First-principles data

We ran DFT (PBE) on a Bi-for-Si substitution in strontium aluminum silicide (SrAlSi) [#187] (1 out of 8) and found that its density of states within about 0.4 eV of the Fermi level is 0.399 states/eV per atom.
When Pt3SiGe [Cmcm] is calculated with DFT (r2SCAN), the density of states within about 0.4 eV of the Fermi level is 0.347 states/eV per atom.
We ran DFT (PBEsol) on a neutral Cu vacancy (site 2 of 3) in PtCu5 [Cmmm] (36-atom cell) and found that its density of states within about 0.4 eV of the Fermi level is 0.355 states/eV per atom.
When a Ti-for-Ta substitution (next to 1 B and 5 C) in Hf3Ta3BC5 [#8] (16.7% Ti substitution) is calculated with DFT (r2SCAN), the density of states within about 0.4 eV of the Fermi level is 0.228 states/eV per atom.
We ran TPSS on a Pb-for-Ge substitution in GeSi3C3Sn [#156] (1 out of 4) and found that its density of states within about 0.4 eV of the Fermi level is 0.189 states/eV per atom.
We ran DFT (PBEsol) on a Mg-for-Ti substitution in FeB-type titanium monosilicide [#62] (25% Mg substitution) and found that its density of states within about 0.4 eV of the Fermi level is 0.553 states/eV per atom.
When intermetallic Cu3Sn [#194] is calculated with DFT (PBEsol), the density of states within about 0.4 eV of the Fermi level is 0.264 states/eV per atom.
We ran DFT (PBEsol) on molybdenum zirconium titanium oxide (Mo2ZrTiO8) [#21] and found that its density of states within about 0.4 eV of the Fermi level is 0.447 states/eV per atom, its spin polarisation near the Fermi level is 59.70 % and its largest spin moment on one atom is 1.357 μB.
When a neutral C vacancy defect (next to 6 Hf) in hafnium tantalum carbide (HfTaC2) [#166] (32-atom supercell) is calculated with WC, the density of states within about 0.4 eV of the Fermi level is 0.274 states/eV per atom.
We ran DFT (LDA) on a neutral Cr-on-Nb antisite in C15 NbCr2 (24-atom supercell) and found that its density of states within about 0.4 eV of the Fermi level is 1.118 states/eV per atom, its spin polarisation near the Fermi level is 11.30 %, its net spin moment of the cell is 3.398 μB and its largest spin moment on one atom is 1.947 μB.
When a P-for-C substitution in B1 titanium carbide (1 out of 16) is calculated with DFT (PBE), the density of states within about 0.4 eV of the Fermi level is 0.185 states/eV per atom.
When a Mn-for-Ni substitution in intermetallic CoPdNi [#156] (25% Mn substitution) is calculated with DFT (r2SCAN), the density of states within about 0.4 eV of the Fermi level is 0.882 states/eV per atom, the spin polarisation near the Fermi level is -68.65 %, the net spin moment of the cell is 14.95 μB and the largest spin moment on one atom is 3.787 μB.
When intermetallic EuPtAl3 [#42] is calculated with PBEsol+U, the density of states within about 0.4 eV of the Fermi level is 0.509 states/eV per atom, the spin polarisation near the Fermi level is 8.07 % and the largest spin moment on one atom is 6.697 μB.
When a Bi-for-Ta substitution (3-fold site) in Ta3CN2 [#38] (16.7% Bi substitution) is calculated with DFT (r2SCAN), the density of states within about 0.4 eV of the Fermi level is 0.332 states/eV per atom.
In the lab, Fe0.6Ni0.4 (alloy, Fm-3m) shows an ordered moment of 2.44 μB (polycrystal, for Fe, 298 K, disordered, neutron scattering). We ran DFT (r2SCAN) on Fe3Ni2 [C2/m] and found that its density of states within about 0.4 eV of the Fermi level is 0.722 states/eV per atom, its spin polarisation near the Fermi level is -63.07 % and its largest spin moment on one atom is 2.927 μB.
When In substituting for Si in La3Si2 [P4/mbm] (1 in 12) is calculated with DFT (LDA), the density of states within about 0.4 eV of the Fermi level is 0.996 states/eV per atom.
We ran rSCAN on barium titanium niobium oxide (Ba2TiNbO6) [#123] and found that its density of states within about 0.4 eV of the Fermi level is 0.229 states/eV per atom.
We ran DFT (r2SCAN) on intermetallic CrFeAl2 [#123] and found that its density of states within about 0.4 eV of the Fermi level is 0.468 states/eV per atom and its largest spin moment on one atom is 3.263 μB.
When a neutral Li interstitial in Si3C2Ge [P21] (24-atom cell) is calculated with DFT (PBEsol), the density of states within about 0.4 eV of the Fermi level is 0.213 states/eV per atom.
When Fe3Pt (Pm-3m) is measured, the ordered moment is 2.7 μB (Cu3Au type, for Fe, 4.2 K, atomically ordered). We ran TPSS on L12 Fe3Pt [Pm-3m] and found that its density of states within about 0.4 eV of the Fermi level is 1.107 states/eV per atom, its spin polarisation near the Fermi level is -44.18 % and its largest spin moment on one atom is 2.687 μB.
We ran MS2 on a Hf-for-Zr substitution in Zr2AlN MAX phase (25% Hf substitution) and found that its density of states within about 0.4 eV of the Fermi level is 0.350 states/eV per atom.
We ran DFT (PBEsol) on a Hf-for-Zr substitution in intermetallic ZrV2 [#141] (25% Hf doping, -1.2% biaxial strain in the (001) plane) and found that its density of states within about 0.4 eV of the Fermi level is 1.833 states/eV per atom.
When intermetallic CoNiAl2 [#123] is calculated with DFT (PBE), the density of states within about 0.4 eV of the Fermi level is 0.556 states/eV per atom.
We ran DFT (PBEsol) on Fe substituting for Ni in Ni2TlS2 [I4/mmm] (1 in 10) and found that its density of states within about 0.4 eV of the Fermi level is 0.883 states/eV per atom, its spin polarisation near the Fermi level is 3.03 %, its net spin moment of the cell is 1.846 μB and its largest spin moment on one atom is 1.919 μB.
We ran SCAN on Hf substituting for Y in AlB2-type YB2 [P6/mmm] (1 in 8) and found that its density of states within about 0.4 eV of the Fermi level is 0.272 states/eV per atom.
When yttrium carbide (YC6) [#194] is calculated with DFT (PBEsol), the density of states within about 0.4 eV of the Fermi level is 0.219 states/eV per atom.
We ran r2SCAN+rVV10 on an O-for-N substitution in ScHfCN [#160] (25% O substitution) and found that its density of states within about 0.4 eV of the Fermi level is 0.106 states/eV per atom.
When a neutral N vacancy defect (next to 1 Mo and 3 W) in ordered W0.5Mo0.5N [#156] (36-atom supercell) is calculated with r2SCAN+SOC, the density of states within about 0.4 eV of the Fermi level is 0.630 states/eV per atom.
We ran DFT (r2SCAN) on Si3Ge2C [#6] and found that its density of states within about 0.4 eV of the Fermi level is 0.101 states/eV per atom.
When a neutral Sn vacancy in NbSnSe4 [P-3m1] (24-atom cell) is calculated with DFT (r2SCAN), the density of states within about 0.4 eV of the Fermi level is 0.669 states/eV per atom.
When a two-dimensional crystal of TaWTe3S is calculated with LDA+SOC, the density of states within about 0.4 eV of the Fermi level is 0.556 states/eV per atom.
We ran rSCAN on a Bi-for-Zr substitution (site 2 of 2) in hafnium zirconium titanium nitride (HfZr2TiN4) [#25] (25% Bi substitution) and found that its density of states within about 0.4 eV of the Fermi level is 0.385 states/eV per atom.